{"compound": "Cu3NbTi4", "space_group": "P4/mmm", "method": "PBEsol+DMFT", "largest long-lived d-shell local moment in the paramagnetic state [Bohr magnetons]": 0.638, "max. instantaneous d moment [Bohr magnetons]": 1.773, "quasi-particle mass in units of the bare band mass": 1.448}
{"compound": "Hf2MgNi9", "space_group": "P4/mmm", "system": "+1.6% equibiaxial strain in (001)", "method": "PBEsol+DMFT", "largest long-lived d-shell local moment in the paramagnetic state [Bohr magnetons]": 0.313, "max. instantaneous d moment [Bohr magnetons]": 1.014, "quasi-particle mass in units of the bare band mass": 1.661}
{"compound": "CrSn2", "space_group": "P6_222", "system": "-0.75% equibiaxial strain in (0001)", "method": "PBEsol+DMFT", "largest long-lived d-shell local moment in the paramagnetic state [Bohr magnetons]": 3.174, "max. instantaneous d moment [Bohr magnetons]": 3.517}
{"compound": "AuBa2CoN2", "space_group": "Pmmm", "method": "PBEsol+DMFT", "largest long-lived d-shell local moment in the paramagnetic state [Bohr magnetons]": 1.727, "max. instantaneous d moment [Bohr magnetons]": 1.976}
{"compound": "Cu2LaLuO4", "space_group": "P-3m1", "method": "PBEsol+DMFT", "largest long-lived d-shell local moment in the paramagnetic state [Bohr magnetons]": 0.011, "max. instantaneous d moment [Bohr magnetons]": 0.386}
{"compound": "Fe15Mn", "space_group": "Pm-3m", "method": "PBEsol+DMFT", "largest long-lived d-shell local moment in the paramagnetic state [Bohr magnetons]": 1.964, "max. instantaneous d moment [Bohr magnetons]": 2.699}
{"compound": "CMgMn2", "space_group": "R3m", "method": "PBEsol+DMFT", "largest long-lived d-shell local moment in the paramagnetic state [Bohr magnetons]": 1.815, "max. instantaneous d moment [Bohr magnetons]": 2.561, "quasi-particle mass in units of the bare band mass": 3.995}
{"compound": "FeIrLaSi2", "space_group": "I-4m2", "method": "PBEsol+DMFT", "largest long-lived d-shell local moment in the paramagnetic state [Bohr magnetons]": 0.291, "max. instantaneous d moment [Bohr magnetons]": 1.729, "quasi-particle mass in units of the bare band mass": 1.236}